Computed values

With SOGGA, we obtain for La4NiGa3 intermetallic (space group Pmm2, #25) a density of states within about 0.4 eV of the Fermi level of 1.044 states/eV per atom.
Calculations on a neutral C antisite on the Si site (C_Si) (4-fold site) in ordered Ge0.5Si2Sn0.5C2 (space group Cm, #8) (30-atom supercell) with r2SCAN+D3(BJ) (remark: doubtful: the cells may differ in a second way, such as a distortion that only some of them made, so their differences needn't come from the stated change) yield a density of states within about 0.4 eV of the Fermi level of 0.087 states/eV per atom.
With DFT (r2SCAN), we obtain for a (11-20)-oriented surface of ZnReF6 (zinc rhenium fluoride) (space group R-3, #148) (slab thickness = 7.8 Å) an ionization potential of 6.5 eV.
With DFT (r2SCAN), we obtain for In replacing Zn (In_Zn) in Ni6Zn2N (nickel zinc nitride) (space group P4/mmm, #123) (site fraction 1/8) a density of states within about 0.4 eV of the Fermi level of 0.704 states/eV per atom.
With PBEsol+DMFT, we obtain for TiFe3Al2 intermetallic (space group P4/mmm, #123) a largest lasting moment of a d shell in the paramagnet of 0.797 μB and a largest instantaneous moment of a d shell of 1.804 μB.
With WC, we obtain for Pb replacing Ga (Pb_Ga) (site 2 of 2) in ordered In0.5Ga0.5P0.5As0.5 (space group Cm, #8) (dopant: Pb, 25%) a theoretical gap between filled and empty levels of 0.000 eV.
Calculations on a (110)-oriented surface of Sc3Au2Cu intermetallic (space group P4/mmm, #123) (slab thickness = 4.7 Å) with BLYP (remark: doubtful: it includes the strain energy of another functional's geometry) yield a surface energy of 1.1 J/m².
With DFT (LDA), we obtain for a neutral Ni-on-Pd antisite in PdNi2S4 (space group I41/amd) (28-atom cell) a density of states within about 0.4 eV of the Fermi level of 0.599 states/eV per atom.
With WC, we obtain for Ag replacing Pt (Ag_Pt) in LiLaPtSn intermetallic (space group F-43m, #216) (site fraction 1/8) a theoretical widest gap near the Fermi level of 0.527 eV and a theoretical gap between filled and empty levels of 0.000 eV.
With WC, we obtain for Zr replacing W (Zr_W) (site 1 of 3) in ordered Ta0.5Nb0.5W2Mo (space group P-4m2, #115) (dopant: Zr, 25%) a density of states within about 0.4 eV of the Fermi level of 0.747 states/eV per atom.
With DFT (r2SCAN), we obtain for Al substituting for Si (site 2 of 4) in TaW4Ge2Si8 (space group I4/mmm) (12.5% Al) a density of states within about 0.4 eV of the Fermi level of 0.226 states/eV per atom.
Calculations on Fe3Al intermetallic (space group Immm, #71) with PET-OMat-S (machine-learned potential) yield a volume of 12 Å³ per atom.
With TASK, we obtain for a neutral Te monovacancy (V_Te) (site 1 of 2) in In5Te6 (indium telluride) (space group C2/m, #12) (33-atom supercell) a density of states within about 0.4 eV of the Fermi level of 0.307 states/eV per atom.
With hybrid DFT (HSE06), we obtain for Si substituting for P in LaPS (space group Pnma) (6.25% Si) a theoretical widest gap near the Fermi level of 0.578 eV, a theoretical gap between filled and empty levels of 0.578 eV, a net spin moment of the cell of 1 μB and a largest spin moment on one atom of 0.175 μB.
With DFT (PBEsol), we obtain for P replacing S (P_S) (site 2 of 3) in S3Se2TeZn6 (space group Cm, #8) (site fraction 1/9) a substitution energy of 1.9 eV.
Calculations on a (010)-oriented surface of Ag2InSSe2 (space group Cc, #9) (slab thickness = 6.2 Å) with hybrid DFT (HSE06) (remark: doubtful: it includes the strain energy of another functional's geometry) yield a surface energy of 0.4 J/m².
Calculations on the (101) surface of CaIr2Zn4 (space group I4/mmm) (4.1 Å film) with DFT (LDA) (remark: doubtful: it includes the strain energy of another functional's geometry) yield a surface energy of 2.1 J/m².
Calculations on a neutral vanadium monovacancy (v_V) in a sheet of F8MgO2V2 (26-atom supercell) with DFT (r2SCAN) yield a theoretical widest gap near the Fermi level of 1.505 eV and a theoretical gap between filled and empty levels of 0.508 eV.
With MACE-MPA-0 (machine-learned potential), we obtain for Nb5W3 (space group Cmmm) a formation energy of 0.0 eV per atom.
Calculations on Cu4ZnCdGe2S4Te4 (space group P1) with DFT (PBEsol) yield an onset of strong absorption (10 per μm) of 1.069 eV, a reflectance at 589 nm of 31.30 %, a refractive index at 589 nm of 3.258, an extinction coefficient at 589 nm of 0.916, a refractive index at 193 nm of 1.773 and an extinction coefficient at 193 nm of 2.129.
With SevenNet-0 (machine-learned potential), we obtain for a (001)-oriented surface of In2Sn intermetallic (space group C2/m, #12) (slab thickness = 13.0 Å) a surface energy of 0.2 J/m².
Calculations on L12 Pt3Zn (space group Pm-3m, #221) with hybrid DFT (HSE06) yield a density of states within about 0.4 eV of the Fermi level of 0.631 states/eV per atom, a shear modulus (Hill average) of 81.14 GPa, a Young's modulus (Hill average) of 218.2 GPa, an elastic constant C11 of 304.6 GPa, an elastic constant C12 of 198.8 GPa and an elastic constant C44 of 108.1 GPa.
With DFT (PBEsol), we obtain for a (010)-oriented surface of La2NiTiO6 (lanthanum nickel titanium oxide) (space group P2_1/c, #14) (slab thickness = 5.5 Å) a largest spin moment on one atom of 1.455 μB.
Calculations on Hg replacing Al (Hg_Al) in Ni4Cu3Al intermetallic (space group Pmm2, #25) (site fraction 1/4) with DFT (LDA) (remark: doubtful: it includes the strain energy of another functional's geometry) yield a substitution energy of 2.2 eV.
Calculations on a (110)-oriented surface of full-Heusler AuBa2Sb (slab thickness = 8.6 Å) with DFT (PBEsol) yield a theoretical smallest direct gap of 0.406 eV.
Calculations on a (100)-oriented surface of Ru2CuO6 (ruthenium copper oxide) (space group P4_2/mnm, #136) (slab thickness = 9.0 Å) with DFT (PBEsol) yield a density of states within about 0.2 eV of the Fermi level of 0.679 states/eV per atom.
Calculations on La substituting for Y in Y3Ni6Al2 (space group Im-3m) (1 in 12) with DFT (r2SCAN) yield a substitution energy of 0.7 eV.
With DFT (PBEsol), we obtain for Mo4CoGaS8 (molybdenum cobalt gallium sulfide) (space group F-43m, #216) a formation energy of -0.8 eV per atom.
Calculations on AgCaGaMgSe4 (space group I-4, #82) with MS2 yield a mean electron effective mass of 0.19 electron masses.
Calculations on the neutral Li interstitial (Li_i) in ZrTi2Sn2S10 (zirconium titanium tin sulfide) (space group P3m1, #156) (45-atom supercell, referenced to the pure elements) with r2SCAN+D3(BJ) yield a formation energy of -2.0 eV.
With hybrid DFT (HSE06), we obtain for a (010)-oriented surface of ordered InP0.5As0.5 (space group Pmc2_1, #26) (slab thickness = 7.3 Å) a theoretical smallest direct gap of 1.581 eV.
Calculations on a (110)-oriented surface of Ta3Nb4Rh intermetallic (space group P4/mmm, #123) (slab thickness = 9.2 Å) with HISS yield a density of states within about 0.2 eV of the Fermi level of 0.834 states/eV per atom.